Crystal; Space group; Case; Theory; Remark; Result
monoclinic YAl3N4; Cm; Si atom occupying a N lattice site, ordered alloy, Wyckoff position 2a, coordinated by 4 Al at an average distance of 2.02 Å; DD-RSH-CAM; this charge state isn't settled; "Si–N nearest-neighbour bond length for charge +5 1.72 angstrom; Si off-site displacement, q = +5 1.85 angstrom; Si–N nearest-neighbour bond length for charge +4 1.73 angstrom; Si off-site displacement, q = +4 1.92 angstrom; Si–Al nearest-neighbour bond length for charge 0 2.44 angstrom; Si off-site displacement, q = 0 0.24 angstrom"
orthorhombic Ta3N5; -; Si atom occupying a N lattice site, site 8f (4 × Ta, mean bond length 2.12 Å); DD-RSH-CAM; this charge state isn't settled; "Si–N nearest-neighbour bond length for charge +7 1.73 angstrom; Si off-site displacement, q = +7 1.89 angstrom; Si–N nearest-neighbour bond length for charge +5 1.69 angstrom; Si off-site displacement, q = +5 2.81 angstrom; Si–N nearest-neighbour bond length for charge +1 1.84 angstrom; Si off-site displacement, q = +1 2.28 angstrom"
GaN; -; Si atom occupying a N lattice site; r²SCAN; -; "Si–N nearest-neighbour bond length for charge +5 1.88 angstrom; Si off-site displacement, q = +5 1.17 angstrom; Si–Ga nearest-neighbour bond length for charge +2 2.31 angstrom; Si off-site displacement, q = +2 0.13 angstrom; Si–Ga nearest-neighbour bond length for charge +1 2.23 angstrom; Si off-site displacement, q = +1 0.10 angstrom"